Simulation summary

Compound; System; Method; Remark; Lower bound on the base-10 logarithm of the uptake rate on Cu(111) relative to Si3N4 at 350 °C; Upper end of the range of log10(rate on Cu(111) / rate on Si3N4) for uptake at 350 °C
bare Cu(111) versus amorphous Si3N4 with surface densities of 4.3 nm⁻² NH2 and 4.3 nm⁻² NH; "initial uptake of tetrakis(tert-butoxo)hafnium after the inhibitor acetic acid (100 Pa; a layer with a one-molecule gap in each cell wherever it stays), precursor partial pressure 10 Pa"; transition-state theory on rev-vdW-DF2//r2SCAN+rVV10 (no better than guessing on published processes); "this method missed its lab check on sticking probabilities; first steps on ideal surfaces, not a film's selectivity; one patch of a glass that a learned potential made; the limits are for a further step that takes 1 s or no time; the slab has a lower form; this approach missed its lab check on selectivity; uptake on Cu(111) is rough"; 13.0; 17.3